HSE predicts that C₆H₈Cl₂N₂Pd (P2/c, #13) has a calculated smallest valence-to-conduction band separation at the same k-point of 3.10 eV and a calculated band gap with SOC of 2.99 eV.

HSE predicts that K₄Ru₂OBr₁₀ (I4/mmm, #139) has a calculated smallest valence-to-conduction band separation at the same k-point of 1.49 eV and a calculated band gap with SOC of 1.35 eV.

HSE gives Li₂CrPaSe₄ (P2/m, #10) a calculated smallest valence-to-conduction band separation at the same k-point of 0.90 eV.

HSE predicts that Na₂WCl₆ (P2₁/c, #14) has a calculated smallest valence-to-conduction band separation at the same k-point of 1.57 eV.

HSE predicts that RbGdBeSe₃ (Cmcm, #63) has a calculated smallest valence-to-conduction band separation at the same k-point of 3.04 eV.

HSE gives La₆Ti₂O₅S₈ (P2₁/m, #11) a calculated smallest valence-to-conduction band separation at the same k-point of 2.46 eV and a calculated band gap with SOC of 2.44 eV.

HSE gives BaSeS (Cmcm, #63) a calculated smallest valence-to-conduction band separation at the same k-point of 2.00 eV and a calculated band gap with SOC of 1.84 eV.

HSE gives Ag₃TaF₈ (C222, #21) a calculated smallest valence-to-conduction band separation at the same k-point of 3.40 eV, a calculated band gap with SOC of 3.32 eV and a calculated minimum direct band gap with spin-orbit coupling of 3.35 eV.

HSE gives Rb₃BiNp₂Se₆ (C2/m, #12) a calculated smallest valence-to-conduction band separation at the same k-point of 2.41 eV.

r2SCAN+U gives CoFe₃(PO₄)₄ (Pm, #6) a calculated smallest valence-to-conduction band separation at the same k-point of 1.50 eV.

HSE gives Mg₃MnS₄ (P2/c, #13) a calculated smallest valence-to-conduction band separation at the same k-point of 3.63 eV.

HSE gives K₅Tl(CO₃)Se₃ (P1̄, #2) a calculated smallest valence-to-conduction band separation at the same k-point of 2.52 eV, a calculated band gap with SOC of 2.46 eV and a calculated minimum direct band gap with spin-orbit coupling of 2.46 eV.